Computed values

- α-cristobalite SiO2(101) with 4.9 single silanols per nm², Si atom (in C8H23OSb2Si2; bonded to 3 C and Sb; one of 2 alike) of the adsorbed product of the step O-Sb(OEt)2* + Sb(SiMe3)3 → O-Sb(OEt)(Sb(SiMe3)2)* + SiMe3(OEt) (earlier: Sb(OEt)3 binds at O-H and loses OEt as EtOH), coverage 0.61 per nm²: r2SCAN ΔSCF on r2SCAN+rVV10 geometries (remark: its lab check passed, but had no case like this; the product may have lower forms; less sure, as electrons probably drifted into a level that the hole pulls down) core-level Si 2p3/2 binding energy (from the vacuum level of the adsorbate-free surface, calibrated to one measured line) 105.71 eV, core-level Si 2p3/2 binding-energy shift (relative to the substrate's own line) -2.94 eV, final-state (screening) part of the Si 2p3/2 shift (relative to the substrate's own line) -1.14 eV
- monoclinic HfO2 (P21/c), Mg on Hf's site next to a vacancy of O, on the O site with 3 Hf neighbours at a mean 2.08 Å, net spin 1 μB at charge +1 and 0 μB at charge 0: r²SCAN (remark: one charge is never the lowest (negative U); such barriers missed their lab check, and real ones can be far lower) classical capture barrier from the configuration-coordinate curves (electron capture at charge +1) 1.76 eV
- the reaction Ru(PhEt)(chd)* + O* → Ru(cyclo[C(CHCH3)CHCHCHCHCH])(chd)* + OH* on Ru(0001), PhEt: ethylbenzene, chd: 1,3-cyclohexadiene: harmonic transition-state theory on rev-vdW-DF2 (remark: this method missed its lab check on barriers; an adsorbate's ring lies on the surface, and has nearly left its metal) log10 of the backward rate constant in s⁻¹ (300 °C, per site at unit coverages) -15.2